compound  symmetry  case  functional  remark  result
Nb3V3C4  Amm2, orthorhombic  -  LDA  -  density of states within about 0.4 eV of the Fermi level 0.518 states/eV per atom; energy of mixing from Nb3C2 and V3C2 in the P4/mbm structure 149.9 meV/atom
Hf5Ru4Zn  P4/mmm, tetragonal  neutral vacancy on the zinc sublattice (V(Zn)), 40 atoms per supercell  r²SCAN+SOC  -  density of states within about 0.4 eV of the Fermi level 0.306 states/eV per atom
NbWCo4  F-43m, cubic  -  HSE  -  density of states within about 0.4 eV of the Fermi level 0.538 states/eV per atom; spin polarisation near the Fermi level 11.12 %; largest spin moment on one atom 2.017 μB
HfZr3CN3  P4mm, tetragonal  neutral vacancy on the zirconium sublattice (V(Zr)) (next to 4 C and 2 N), 32 atoms per supercell  r²SCAN  -  density of states within about 0.4 eV of the Fermi level 0.207 states/eV per atom
TaTi3Ru2Rh2Co4Al4  Fmm2, orthorhombic  -  r²SCAN  -  density of states within about 0.4 eV of the Fermi level 0.657 states/eV per atom
Ba2Pt6BGe  R-3m, rhombohedral  sulfur-on-boron substitution (S(B)), 1/4 substitution  HSE  -  density of states within about 0.4 eV of the Fermi level 0.272 states/eV per atom
YPd7  Fm-3m, cubic  -  HSE12s  doubtful  density of states within about 0.4 eV of the Fermi level 0.694 states/eV per atom
Y6Te3Se2  C2/m, monoclinic  -  HSE  -  density of states within about 0.4 eV of the Fermi level 0.471 states/eV per atom
Sc4IrPt2Zn  R-3m, rhombohedral  neutral scandium antisite on the platinum site (Sc(Pt)), 32 atoms per supercell  GGA-PBEsol  -  density of states within about 0.4 eV of the Fermi level 0.709 states/eV per atom
ordered Ba0.5Sr0.5Zn  R3m, rhombohedral  -  HSE  -  density of states within about 0.4 eV of the Fermi level 0.815 states/eV per atom
ordered SrAu2In0.5Ga1.5  P-4m2, tetragonal  neutral gold self-interstitial (Au(i)), 30 atoms per supercell  HSE  -  density of states within about 0.4 eV of the Fermi level 0.347 states/eV per atom
TiPdGe  P31m, trigonal  -  GGA-PBEsol  -  density of states within about 0.4 eV of the Fermi level 0.637 states/eV per atom